Computed values

Fe3Co3Pt2 in Pmmm, orthorhombic
functional: PBEsol
volume: 12.1 Å³/atom

HfZr2Ti2N5 in I4/mmm, -1.2% biaxial strain in the (110) plane
functional: SevenNet-0 (machine-learned potential)
volume: 11.0 Å³/atom

RhIrO4 in Cmmm, orthorhombic, at p = 16 GPa
functional: PBE
volume: 10.2 Å³/atom

Y2InGaO6 in P-6m2, hexagonal, at p = 8 GPa
functional: PBE
volume: 13.0 Å³/atom